Computed values

(210) orthorhombic B$_4$MgNb surface (space group Pmma) / DFT (r2SCAN) / surface energy 2.55 J/m²
HfTi2Nb4Mo (space group R3m), (10-17) surface / DFT (r2SCAN) / surface energy 2.25 J/m²
Pt2Ga2Ge (space group P-3m1), (01-12) surface / DFT (r2SCAN) / surface energy 0.79 J/m²
(001) tetragonal Ni$_5$SiTe$_2$ surface (space group I4/mmm), spin-unpolarized / r²SCAN+rVV10 / surface energy 0.24 J/m²
NOF3 (space group R3m), (31-42) surface / r²SCAN+rVV10 / surface energy 0.07 J/m²
(011) orthorhombic Cd$_2$Sb$_2$Sr surface (space group Pnma) / r²SCAN+rVV10 / surface energy 0.58 J/m²
(332) tetragonal BCo$_2$ surface (space group I4/mcm) / DFT (r2SCAN) / surface energy 2.77 J/m²
TiTaReOs (space group R-3m), (01-12) surface / DFT (r2SCAN) / surface energy 3.59 J/m²
(210) monoclinic B$_2$BeS$_4$ surface (space group Pc) / DFT (r2SCAN) / surface energy 0.54 J/m²
(14$\bar{5}$2) hexagonal Bi$_3$Pb$_4$ surface (space group P6$_3$/m) / r²SCAN+rVV10 / surface energy 0.47 J/m²
Sc4BS3 (space group I4/mmm), (100) surface / DFT (r2SCAN) / surface energy 0.76 J/m²
(210) cubic BaCa$_3$O$_{12}$Sc$_2$Ta$_2$ surface (space group Pn$\bar{3}$) / DFT (r2SCAN) / surface energy 1.56 J/m²
(122) orthorhombic AsGeInSn surface (space group Pmn2$_1$) / r²SCAN+rVV10 / surface energy 0.82 J/m²
(111) orthorhombic Pb$_2$TeZr$_5$ surface (space group Cmcm) / r²SCAN+rVV10 / surface energy 1.43 J/m²
(102) tetragonal Hg$_2$MgSe$_4$Zn surface (space group I$\bar{4}$2m) / DFT (r2SCAN) / surface energy 0.32 J/m²
Ca3GeCl3 (space group Pm-3m), (100) surface / DFT-PBEsol / surface energy 0.35 J/m²
(13$\bar{4}$1) rhombohedral C$_3$Lu$_3$Y surface (space group R3c) / DFT (r2SCAN) (remark: may be polar) / surface energy 1.63 J/m²
(11$\bar{2}$0) trigonal InN$_2$Y surface (space group P3m1) / DFT (r2SCAN) / surface energy 1.46 J/m²
(001) triclinic O$_3$W surface / DFT (r2SCAN) / surface energy 0.46 J/m²
(100) cubic FeP$_6$Pt surface (space group Pn$\bar{3}$), spin-unpolarized / DFT (r2SCAN) / surface energy 1.39 J/m²
TiV3O (space group P4/mmm), (001) surface / DFT-PBEsol (remark: perhaps lowered by a distortion) / surface energy 4.25 J/m²
(20$\bar{2}$1) hexagonal N$_2$TaTi surface (space group P6$_3$/mmc) / DFT (r2SCAN) / surface energy 2.16 J/m²
rhombohedral LuZn₂AuTe₄(112̄0) slab (space group R3m) / r²SCAN+rVV10 / surface energy 0.47 J/m²
(103) orthorhombic HfMgN$_3$Nb surface (space group Imm2) / DFT-PBEsol / surface energy 1.40 J/m²